crystal	case	theory	remark	result
amorphous Al₂O₃ with a surface OH density of 7.2 nm⁻²	C atom (in a molecule with no bond to the surface; bonded to H, C and S; one of 2 alike) of intact adsorbed thiophene, surface coverage 0.90 nm⁻²	r2SCAN on r2SCAN+rVV10 geometries	one small patch, and a learned potential made the glass; the surface is metastable, as it has a lower form; a bond of the surface opens	ground-state q_Bader(C) -0.37 e; q_Bader(C) with the core hole (hole charge included) -1.29 e; Bader electrons gained by the adsorbate upon core-hole creation (overestimates the charge transfer) 0.09; peak-to-peak variation of the initial-state carbon 1s shift among like atoms 0.22 eV
amorphous In-Ga-Zn oxide (In:Ga:Zn = 1:3:2)	O atom (bonded to 1 Ga and 2 Zn; 3.04 Å from the defect) at an O vacancy holding one H (charge -1; as H on metal; the missing O was bonded to 3 Ga; nearest metals Ga at 1.4 Å, In at 2.1 Å, Zn at 2.4 Å, Ga at 3.3 Å and Ga at 3.4 Å)	r2SCAN	such values missed their lab check; a learned potential made the glass; metals trap two of the electrons, and in HSE06 such forms are almost never as stable as charge +1	C_Q (e²qQ/h) of ¹⁷O 5.26 MHz; quadrupole asymmetry parameter η 0.77
amorphous In-Ga-Zn oxide (In:Ga:Zn = 10:1:1)	In atom (bonded to 6 O at 2.12 to 2.36 Å), defect-free, quenched sample 4	r2SCAN with semicore states	such values missed their lab check, which had only other elements; a learned potential made the glass; the sign means little, as η is near 1	¹¹⁵In quadrupolar coupling constant C_Q -176 MHz
gaseous TaCl3(OiPr)	name: trichloro(isopropoxo)tantalum	binary-encounter-Bethe (BEB) theory on Hartree-Fock orbitals with an ωB97M-V threshold	not checked against measurements; Hartree-Fock's electronic state may differ from DFT's	maximum total electron ionization cross section σ_max 21.7 Å²; electron energy E_max at peak ionization cross section 76 eV
c-In₂O₃	substitutional Ni impurity at the In site, charge -1, spin 1, on the In site with 6 O at a mean 2.18 Å, about S6 symmetry, nucleus: In with 6 O at 2.11 to 2.25 Å, 3.81 Å from the atom with the most spin, mean of 6 alike	PBEsol on HSE06 geometries	-	NQCC of ¹¹⁵In 128 MHz; net spin within the atom's Voronoi cell 0.003 electrons
AlHCp adsorbed on Al-terminated RuAl(100)	-	RPBE//rev-vdW-DF2	the same calculation in rev-vdW-DF2 missed its lab check	reaction energy of formation from solid aluminum, gaseous CH₄ and gaseous H₂ 6.39 eV
gaseous AsH2(OH)	name: hydroxyarsine	ωB97X-D3(BJ)	-	Hirshfeld charge on As 0.21 e; Hirshfeld net atomic charge of each hydrogen atom bonded only to the central arsenic atom -0.03 e; OH group charge (Hirshfeld) -0.15 e
the reaction Ru(EtCp)(dmpd)* → Ru(cyclo[C(CHCH3)CHCHCHCH])(dmpd)* + H* on Ru(10-11)	dmpd: 2,4-dimethylpentadienyl	r2SCAN+rVV10//rev-vdW-DF2	the same calculation in rev-vdW-DF2 missed its lab check	activation barrier relative to the adsorbed reactant 0.36 eV; E_TS relative to the gas-phase reactant -1.93 eV